Computed values

| Formula | Space group | System | Theory | Remark | E_f [eV] |
|---|---|---|---|---|---|
| SrAg2S2 | I41/amd | V_Sr^×, 30-site supercell, all Δμ = 0 relative to the elemental phases | hybrid DFT (HSE06) | doubtful: it includes the strain energy of another functional's geometry | 7.37 |
| ScRhNi4 | F-43m | V_Rh^×, 24-site supercell, all Δμ = 0 relative to the elemental phases | DFT (PBEsol) | - | 1.70 |
| CaPt3B | P-6m2 | N_i^×, 30-site supercell, all Δμ = 0 relative to the elemental phases | r2SCAN+SOC | doubtful: it includes the strain energy of another functional's geometry | 1.90 |
| CaPd6Cu6 | C2/m | V_Pd^× (site 2 of 3), 26-site supercell, all Δμ = 0 relative to the elemental phases | hybrid DFT (HSE06) | doubtful: it includes the strain energy of another functional's geometry | 1.44 |